Computed values

tetragonal YMoSn (P4/nmm) by r2SCAN -> near-Fermi-level density of states (DOS, window half-width ≈ 0.2 eV) 0.978 states/eV per atom
Ruddlesden-Popper Ba2SnO4 (I4/mmm), +4.5% shear strain between [001] and [100] by MS1 -> strain energy per atom 4.884 meV atom⁻¹, τ_shear 2.016 GPa